Relaxed structures from a DFT study of interstitial Li at the intrinsic stacking fault on (111) in InSb (F-43m)

They can include metastable forms, forms that only their symmetry keeps from distorting, and reference structures, such as a clean host or a free molecule. Many lattices were held, and may come from another functional. Learned potentials proposed many of the starting structures, and made any amorphous part.

A periodic cell with the fault and a point defect at one site (60 In, 1 Li and 60 Sb atoms, charge +1), relaxed in r2SCAN:
121
Lattice="13.928 -8.0413 0 0 16.0826 0 0 0 18.9736" pbc="T T T"
In 6.968 -4.01 0.003
In 11.609 -4.021 0.003
In 0.004 0.002 -0.001
In 9.354 -0.007 0.003
In 11.62 4.029 0.003
In 0.012 8.039 0.003
In 9.3 8.048 0.003
In 4.671 8.104 0.003
In 2.322 12.064 0.003
In 7.014 4.049 0.142
Sb 6.967 -4.023 2.837
Sb 11.607 -4.02 2.838
Sb 0.003 0.002 2.834
Sb 4.644 -0.005 2.835
Sb 9.283 0 2.836
Sb 2.317 4.024 2.835
Sb 11.613 4.026 2.838
Sb 0 8.044 2.837
Sb 4.642 8.039 2.836
Sb 9.294 8.044 2.838
Sb 2.322 12.061 2.838
Sb 6.958 4.017 2.936
In 9.288 -5.359 3.782
In 13.926 -5.362 3.779
In 6.963 -1.345 3.78
In 11.609 -1.34 3.776
In 4.611 2.662 3.799
In 9.314 2.671 3.796
In 2.317 6.702 3.78
In 6.971 6.73 3.796
In 11.613 6.705 3.784
In 0.003 10.723 3.782
In 4.644 10.723 3.776
In 2.319 14.741 3.779
Sb 9.287 -5.363 6.622
Sb 2.319 -1.338 6.621
Sb 6.964 -1.345 6.62
Sb 11.605 -1.338 6.616
Sb 0.001 2.677 6.621
Sb 4.638 2.678 6.637
Sb 9.291 2.678 6.634
Sb 2.318 6.703 6.62
Sb 6.965 6.707 6.634
Sb 11.609 6.702 6.624
Sb -0.001 10.724 6.622
Sb 4.644 10.719 6.616
In 11.608 -6.701 7.57
In 9.289 -2.683 7.561
In 13.924 -2.683 7.558
In 2.317 1.338 7.578
In 6.966 1.335 7.562
In 11.613 1.337 7.573
In 4.64 5.365 7.561
In 9.289 5.363 7.568
In 2.321 9.386 7.561
In 6.965 9.388 7.573
In 0.001 13.403 7.57
In 4.638 13.4 7.558
Sb 9.291 -2.684 10.415
Sb 13.918 -2.686 10.412
Sb 2.32 1.339 10.435
Sb 6.98 1.333 10.419
Sb 11.614 1.34 10.426
Sb 4.644 5.379 10.419
Sb 9.286 5.361 10.423
Sb 13.926 5.365 10.425
Sb 2.321 9.388 10.415
Sb 6.967 9.388 10.426
Sb 11.609 9.378 10.425
Sb 4.633 13.396 10.412
In 6.96 -1.356 11.34
In 4.657 2.689 11.313
In 2.306 6.705 11.341
In 9.291 -5.361 11.371
In 13.924 -5.359 11.375
In 11.604 -1.34 11.369
In 9.295 2.682 11.367
In 6.971 6.708 11.367
In 11.604 6.699 11.377
In 0.003 10.727 11.371
In 4.642 10.72 11.369
In 2.321 14.738 11.375
Sb 13.921 -5.374 14.229
Sb 6.946 -1.44 14.199
Sb 11.595 -1.34 14.225
Sb 4.641 2.679 14.195
Sb 9.285 2.669 14.226
Sb 13.923 2.691 14.226
Sb 2.226 6.735 14.199
Sb 6.954 6.707 14.226
Sb 11.586 6.689 14.234
Sb 4.637 10.711 14.225
Sb 9.292 10.712 14.226
Sb 2.307 14.743 14.229
In 7.011 1.207 15.101
In 4.551 5.468 15.101
In 9.299 -2.7 15.183
In 13.886 -2.706 15.192
In 2.316 1.337 15.178
In 11.616 1.337 15.173
In 9.267 5.351 15.186
In 13.914 5.365 15.183
In 2.312 9.403 15.183
In 6.966 9.391 15.173
In 11.603 9.367 15.183
In 4.6 13.379 15.192
Li 5.848 3.377 16.578
Sb 11.615 -6.698 18.022
Sb 4.644 -2.68 18.028
Sb 9.289 -2.678 18.022
Sb 2.328 1.344 18.02
Sb 6.995 1.324 18.032
Sb 11.636 1.357 18.013
Sb 0.001 5.362 18.028
Sb 4.644 5.396 18.032
Sb 9.29 5.364 18.033
Sb 2.325 9.384 18.022
Sb 6.993 9.399 18.013
Sb 0.007 13.408 18.022
In 4.642 -0.001 18.972
In 2.32 4.021 18.972
